Calculated properties

Formula	System	Method	Remark	net Rh GPC at 100 °C [atoms/nm²]	net Rh GPC at 200 °C [atoms/nm²]
Rh(100) surface under thermal ALD of Rh with [RhCl(CO)2]2 and H2 supplied in turn	doses: 10 Pa for 2 s then 100 Pa for 10 s, with 5 s purges	a mean-field microkinetic model on rev-vdW-DF2 (worse than guessing on published processes)	this model missed its lab check; the model has no sink for the precursor's carbon, so any that stays limits growth; self-limited growth	3.2	6.7